{"compound": "hydrogenated amorphous silicon carbonitride (SiCN:H) with 21% H (modelled as Si46N32C26H28)", "system": "reaction Si-H + H2O → Si-OH + H2 of one molecule with one Si-H bond, at one 1.48 Å bond picked as typical, with the attacked Si bonded to 1 H, 1 N and 2 C, and the leaving H to 1 Si", "method": "transition-state theory on r2SCAN+rVV10", "remark": "not checked against measurements; the glass is a bond-switching model; this glass's gap and easiest reactions may be those of defects; may be several orders of magnitude too high; no tunnelling or back reaction", "log10 of the first-order rate constant in s⁻¹ at 25 °C for a molecule adjacent to the bond": -16.0, "log10 per-bond rate (s⁻¹, equilibrated with 1 bar of gas, 25 °C)": -16.0}
{"compound": "gas-phase reaction Al(C2H5)2F → AlH(C2H5)F + C2H4", "method": "transition-state theory on ωB97M(2)//PBE0-D3(BJ) with Lindemann falloff", "remark": "the same calculation in ωB97M-V missed its lab check on main-group rates", "log₁₀ of the unimolecular rate constant k_uni (s⁻¹) at 300 °C in 100 Pa of N2": -1.3}
{"compound": "the gas-phase reaction Al(C2H5)2(CH3O) → AlH(C2H5)(CH3O) + C2H4", "method": "transition-state theory on ωB97M(2)//PBE0-D3(BJ) with Lindemann falloff", "remark": "the same calculation in ωB97M-V missed its lab check on main-group rates", "log₁₀ of the unimolecular rate constant k_uni (s⁻¹) at 300 °C in 100 Pa of N2": -1.9}
{"compound": "inward diffusion of S at the Al-terminated RuAl(100) surface", "system": "1.4 S atoms/nm², from its most stable site up to 2.15 Å deep to that 2.15 to 4.3 Å deep", "method": "RPBE + harmonic transition-state theory on rescaled rev-vdW-DF2 geometries and vibrations", "remark": "not checked against measurements; a host atom moved far off its site; metastable, as a structure with a displaced host atom lies over 1 eV lower; the saddle leads to a state with a displaced host atom", "log₁₀ rate constant (s⁻¹) at 200 °C": 1.6, "log₁₀ rate constant (s⁻¹) at 300 °C": 3.5, "log₁₀ rate constant (s⁻¹) at 400 °C": 4.9}
{"compound": "inward diffusion of C at the Ru/Si-terminated CsCl-type RuSi(110) surface", "system": "1.4 C atoms/nm², from its most stable site on the surface to that up to 2.15 Å deep", "method": "BEEF-vdW + harmonic transition-state theory on rescaled rev-vdW-DF2 geometries and vibrations", "remark": "not checked against measurements", "log₁₀ rate constant (s⁻¹) at 200 °C": 1.1, "log₁₀ rate constant (s⁻¹) at 300 °C": 3.2, "log₁₀ rate constant (s⁻¹) at 400 °C": 4.7}
{"compound": "gas-phase reaction Al(CH3CH2CH2CH2)(CH3)2 → AlH(CH3)2 + CH3CH2CHCH2", "method": "transition-state theory on r2SCAN-D4//PBE0-D3(BJ) with Lindemann falloff", "remark": "the same calculation in ωB97M-V missed its lab check on main-group rates; the saddle lies below the separated products", "log₁₀ of the unimolecular rate constant k_uni (s⁻¹) at 300 °C in 100 Pa of N2": 3.6}
{"compound": "inward fluorine diffusion at CoSi2(111) (Si-terminated)", "system": "most weakly bound atom of a 10.1 atoms/nm² F adlayer (5 per cell), the rest remaining adsorbed, from its most stable subsurface site within 2.58 Å of the surface to its most stable site at a depth of 2.58–5.16 Å", "method": "RPBE + harmonic transition-state theory on rescaled rev-vdW-DF2 geometries and vibrations", "remark": "not checked against measurements; the thin clean slab is slightly more stable with its upper planes slid; a whole plane shifted sideways, so it may depend on the slab's size; metastable, as a structure with a displaced host atom lies lower", "log₁₀ rate constant (s⁻¹) at 200 °C": 7.4, "log₁₀ rate constant (s⁻¹) at 300 °C": 8.3, "log₁₀ rate constant (s⁻¹) at 400 °C": 9.0}
{"compound": "outward hopping of H atoms at the NiAl(110) surface with Al/Ni termination", "system": "H coverage 1.4 nm⁻², lowest-energy subsurface site (depth ≤ 2.15 Å) → lowest-energy adsorption site, no tunneling correction", "method": "BEEF-vdW + harmonic transition-state theory on rescaled rev-vdW-DF2 geometries and vibrations", "remark": "not checked against measurements", "log₁₀ rate constant (s⁻¹) at 200 °C": 9.8, "log₁₀ rate constant (s⁻¹) at 300 °C": 10.4, "log₁₀ rate constant (s⁻¹) at 400 °C": 10.8}
{"compound": "silicon-rich hydrogenated amorphous silicon nitride (SiN:H) with 13% H (modelled as Si52N56H16)", "system": "reaction Si-H + HF → Si-F + H2 of one molecule with one Si-H bond, at one 1.49 Å bond picked for a low product, with the attacked Si bonded to 1 H and 3 N, and the leaving H to 1 Si", "method": "transition-state theory on r2SCAN+rVV10", "remark": "not checked against measurements; the glass is a bond-switching model; may be several orders of magnitude too high; no tunnelling or back reaction", "log10 of the first-order rate constant in s⁻¹ at 25 °C for a molecule adjacent to the bond": -6.9, "log10 per-bond rate (s⁻¹, equilibrated with 1 bar of gas, 25 °C)": -10.8}
{"compound": "gas-phase reaction CH3CH(CH3)OH → CH3CHCH2 + H2O", "method": "transition-state theory on ωB97M(2)//PBE0-D3(BJ) with Lindemann falloff", "remark": "the same calculation in ωB97M-V missed its lab check on main-group rates", "log₁₀ of the unimolecular rate constant k_uni (s⁻¹) at 300 °C in 100 Pa of N2": -11.3}
{"compound": "inward migration of carbon at the Ni/Si-terminated (111) surface of NiSi", "system": "axes b < a < c, 1.3 C atoms/nm², from its most stable site on the surface to that up to 2.15 Å deep", "method": "r2SCAN+rVV10 + harmonic transition-state theory on rescaled rev-vdW-DF2 geometries and vibrations", "remark": "not checked against measurements; the saddle leads to a state with a displaced host atom", "log₁₀ rate constant (s⁻¹) at 200 °C": -5.4, "log₁₀ rate constant (s⁻¹) at 300 °C": -2.1, "log₁₀ rate constant (s⁻¹) at 400 °C": 0.2}
{"compound": "outward diffusion of H at the Ni-terminated δ-Ni2Si(100) surface", "system": "axes b < a < c, 1.9 H atoms/nm², from its most stable site up to 2.15 Å deep to that on the surface, no tunneling", "method": "r2SCAN+rVV10 + harmonic transition-state theory on rescaled rev-vdW-DF2 geometries and vibrations", "remark": "not checked against measurements", "log₁₀ rate constant (s⁻¹) at 200 °C": 11.4, "log₁₀ rate constant (s⁻¹) at 300 °C": 11.7, "log₁₀ rate constant (s⁻¹) at 400 °C": 12.0}
{"compound": "a-Ta2O5", "system": "reaction Ta-O + NH3 → Ta-NH2 + H-O of one molecule with one Ta-O bond, for one 2.04 Å Ta–O bond chosen for its low-energy transition state, attacked Ta coordinated by 6 O, leaving O by 2 Ta, Ta–O–Ta angle 159°", "method": "transition-state theory on r2SCAN+rVV10", "remark": "not checked against measurements; a learned potential made the glass; other bonds change too; may be several orders of magnitude too high; the search is unsure in glasses with a metal; rough, as the saddle's unstable mode wasn't resolved; the attacked bond doesn't fully break; a higher saddle may lie on the way; no tunnelling or back reaction", "log10 of the first-order rate constant in s⁻¹ at 25 °C for a molecule adjacent to the bond": 2.3}
{"compound": "the gas-phase reaction CH2C(OH)CHCO → CH2CCCO + H2O", "method": "transition-state theory on r2SCAN-D4//PBE0-D3(BJ) with Lindemann falloff", "remark": "the same calculation in ωB97M-V missed its lab check on main-group rates", "log₁₀ of the unimolecular rate constant k_uni (s⁻¹) at 300 °C in 100 Pa of N2": -8.6}
{"compound": "gas-phase reaction Al(CH3CH(CH2)CH3)2(dmap) → AlH(CH3CH(CH2)CH3)(dmap) + CH3C(CH2)CH3", "system": "dmap: 1-dimethylamino-2-propoxide", "method": "transition-state theory on PBE0-D3(BJ) with Lindemann falloff", "remark": "the same calculation in ωB97M-V missed its lab check on main-group rates", "log₁₀ of the unimolecular rate constant k_uni (s⁻¹) at 300 °C in 100 Pa of N2": -2.4}
{"compound": "outward migration of carbon at W(110)", "system": "1.8 at./nm² of C, subsurface-to-surface migration between the most stable sites, starting depth up to 2.15 Å", "method": "BEEF-vdW + harmonic transition-state theory on rescaled rev-vdW-DF2 geometries and vibrations", "log₁₀ rate constant (s⁻¹) at 200 °C": 2.7, "log₁₀ rate constant (s⁻¹) at 300 °C": 4.6, "log₁₀ rate constant (s⁻¹) at 400 °C": 5.9}